Formula  Symmetry  System  experiment  Method  Remark  Result
ZrSnS3Se  No. 156  +0.75% uniaxial strain along [1-100]  -  PBE+D3(BJ)  doubtful  electron effective mass m* 0.44 mₑ
rock-salt potassium iodide  -  -  bulk modulus 11.9 GPa  PET-OMAD-S+D3(BJ) (machine-learned potential)  -  bulk modulus 16 GPa
CdAl4O7  C2/c  -1.2% uniaxial strain along [100]  -  rSCAN  doubtful  hole effective mass (harmonic mean over directions) 1.702 mₑ
TaZn2  No. 65  -1.6% uniaxial strain along [001]  -  PBEsol  -  volume per atom 14.9 A^3/atom
InVNAs  P3m1  -  -  LDA  doubtful  ΔE_f -0.30 eV per atom
La2FeTiO6  No. 123  -  -  CHGNet 0.3.0 (machine-learned potential)  -  volume per atom 12.4 A^3/atom
NbHf3O8  No. 21  +2.4% uniaxial strain along [100]  -  PET-MAD-S 1.6 (machine-learned potential)  -  strain energy per atom 3.255 meV per atom; uniaxial stress (tension positive) 3.181 GPa
Cs2FI  No. 166  at 4.5 GPa  -  PBE  without LO-TO splitting  maximum zone-center phonon frequency (no LO-TO splitting) 175 cm^-1
tantalum(III) nitride  No. 194  on the lattice of ZrN  -  PBE  doubtful  mean Fermi speed 4.871 10⁵ m/s
Nb2CO  R-3m  -  -  SevenNet-l3i5 (machine-learned potential)  -  Hill-averaged shear modulus G_H 29.10 GPa; VRH-averaged elastic modulus E 82.11 GPa; elastic stiffness constant C11 249.6 GPa; elastic stiffness constant C12 114.2 GPa; elastic stiffness constant C13 98.04 GPa; elastic stiffness constant C33 261.7 GPa
TaNbC2  No. 187  -  -  SevenNet-0 (machine-learned potential)  without LO-TO splitting  maximum zone-center phonon frequency (no LO-TO splitting) 589 cm^-1
LaPt3Ga2  No. 191  +2% biaxial strain in the (0001) plane  -  r²SCAN  -  volume per atom 18.8 A^3/atom
ErNbO4  I-4m2  +3% biaxial strain in the (001) plane  -  PBEsol  -  spin polarisation near the Fermi level -100 %; maximum site-projected spin moment 2.854 Bohr magnetons; average in-plane stress (tensile positive) 7.631 GPa
rhombohedral germanium(II) selenide  -  +2% biaxial strain in the (0001) plane  -  PET-MAD-S 1.6 (machine-learned potential)  doubtful: it relaxed to a cell whose proportions differ from the given one's by over 8%  strain energy per atom 4.089 meV per atom; average in-plane stress (tensile positive) 1.328 GPa
TiHfCN  P4/mmm  +2.25% biaxial strain in the (001) plane  -  MACE-MPA-0 (machine-learned potential)  -  lowest zone-centre optic mode frequency (negative when imaginary) 169.0 cm^-1
perovskite barium metastannate  -  -0.5% uniaxial strain along [001]  -  rigid-ion Morse (force field)  -  strain energy per atom 0.240 meV per atom; uniaxial stress (tension positive) -1.101 GPa
CdCu3S2Se2  No. 156  -  -  PBEsol  -  volume per atom 19.8 A^3/atom
WTi3O8  C222  -1.5% biaxial strain in the (010) plane  -  PBEsol  -  volume per atom 11.7 A^3/atom
MnPtNi6  No. 123  -  -  LDA  -  magnetic moment per atom 0.67 Bohr magnetons per atom
MgZnSn2O6  No. 146  -2% biaxial strain in the (0001) plane  -  PBEsol  -  lattice constant a 5.186 Å; lattice constant c 14.34 Å; crystallographic density D_x 6.312 g/cm^3; mean nearest-neighbour (NN) spacing 2.019 Å; shortest Zn–neighbor distance in the first coordination shell 2.014 Å; largest Zn–ligand distance in the first coordination shell 2.014 Å
GaSbCl  No. 164  -  -  PBE+D3(BJ)  -  volume per atom 24.5 A^3/atom
dipotassium telluride  No. 225  +3.6% shear strain between [001] and [110]  -  GW (G₀W₀@PBE)  -  theoretical energy gap 3.61 eV
HgFeF4  No. 140  -  -  PBE+U  -  volume per atom 13.8 A^3/atom
Sb2GaP2As  No. 156  -  -  PBE  -  volume per atom 30.6 A^3/atom